DFT results

V_N carrying 2 extra H atoms near the SiO2 interface with the polar faces of Al0.25Ga0.75N, site in Al0.25Ga0.75N, distance to interface 1 = 1.3 Å, Al0.25Ga0.75N(0001) metal face next to SiO2 by HSE06 (remark: one site in one model; the passivant doesn't stay bonded at the defect; the defect moves or rebonds away from this site; its depth differs with its charge; this method missed its lab check) → isotropic 69Ga hyperfine splitting constant of the atom bearing the most spin density, in the +2 charge state 3138.2 MHz
As vacancy in the interfacial region between HfO2 and the Ga-terminated GaAs(001) substrate, 7.6 Å deep in GaAs, measured from interface 1 (upper cation-terminated (001) face of GaAs against HfO2), 4 Ga neighbours by HSE06 (remark: one site in one model; this method missed its lab check) → isotropic 69Ga hyperfine splitting constant of the atom bearing the most spin density, in the 0 charge state 1884.9 MHz
an As vacancy near the interface of Al2O3 on Ga-terminated GaAs(001), 4.7 Å into the GaAs from interface 1, the upper cation-terminated (001) face of GaAs against Al2O3, at a site bonded to 4 Ga by HSE06 (remark: one site in one model; the defect moves or rebonds away from this site; this method missed its lab check) → isotropic 69Ga hyperfine splitting constant of the atom bearing the most spin density, in the -2 charge state -134.6 MHz